compound, space group, functional, result
Ir2Co3Ca2B4, Fmmm, DFT-r2SCAN, field gradient Vzz (Ca) -3.25 ×10²¹ V/m²; field gradient's asymmetry (Ca) 0.62; quadrupole coupling size (Ca) 3.20 MHz; highest NQR line (Ca) 0.659 MHz; field gradient Vzz (B) 0.73 ×10²¹ V/m²; field gradient's asymmetry (B) 0.49
FePtO4, I41md, r2SCAN+U, sunlight absorbed by an opaque piece 71 %; daylight through a 10 nm film 61 %; mean interband ε2 from 800 to 2500 nm 10
C12H10MnN2O6, C2/c, r2SCAN with spin–orbit coupling, magnetic anisotropy constant 0.032 MJ/m³; magnetic anisotropy energy 0.056 meV per magnetic atom
Al5CuSc6, Cmmm, DFT-r2SCAN, mean Bader basin volume (Sc) 12.5 Å³; mean Bader basin volume (Cu) 22.1 Å³; mean Bader basin volume (Al) 26.1 Å³
PtBi2SrO6, R3, DFT-r2SCAN, mean Bader charge (Sr) 1.60 e; mean Bader charge (Bi) 1.87 e; mean Bader charge (Pt) 1.59 e; mean Bader charge (O) -1.15 e
NiIr3Sb8, P2/m, DFT-r2SCAN, calculated band gap with spin-orbit coupling 0.00 eV
Fe4Hf3Sc, R-3m, DFT-r2SCAN, interband ε2 (3 eV) 23; interband ε2 (5 eV) 11
Sc2Ag3YS6, C2/m, r2SCAN shifted to the HSE06 gap, refractive index at 589 nm (along b) 2.66; refractive index at 589 nm (at 6° from c) 2.71; refractive index at 589 nm (nearly perpendicular to the bc plane) 2.83
Cs2SiSe2S, C2/m, DFT-r2SCAN, r2SCAN gap without the coupling 3.03 eV
ordered Hf0.5Ti1.5Ni, Cmcm, DFT-r2SCAN, nearest neighbours (Ni–Ni) 2.49 Å; nearest neighbours (Ti–Ni) 2.55 Å; nearest neighbours (Hf–Ni) 2.75 Å
Ag8LaSe6, R-3, DFT-r2SCAN, mean Bader charge (Ag) 0.28 e; mean Bader charge (La) 1.80 e; mean Bader charge (Se) -0.67 e
KH2C10O8S4, P-1, DFT-r2SCAN, absorption of a small sphere in water (400 to 700 nm) 5.4 μm²/μm³; absorption of a small sphere in water (700 to 1350 nm) 0.62 μm²/μm³
GaAuPd2, P4/mmm, DFT-r2SCAN, elastic constant (C11) 227 GPa; elastic constant (C12) 124 GPa; elastic constant (C13) 144 GPa; elastic constant (C33) 228 GPa; elastic constant (C44) 79.7 GPa; elastic constant (C66) 63.1 GPa
C17H20F2N4O3S, P1, r2SCAN+rVV10, elastic constant (C24) -13.6 GPa; elastic constant (C25) -3.2 GPa; elastic constant (C26) 0.1 GPa; elastic constant (C34) -10.0 GPa; elastic constant (C35) -2.6 GPa; elastic constant (C36) 3.5 GPa
MnCa2O3, Immm, r2SCAN+U shifted to the HSE06 gap, refractive index at long wavelengths 1.91; electronic permittivity 3.64; refractive index at 589 nm 1.94; birefringence at long wavelengths 0.017; birefringence at 589 nm 0.020; Abbe number 36
Mg2Sc6CS, Fm-3m, DFT-r2SCAN, field gradient Vzz (S) 0.00 ×10²¹ V/m²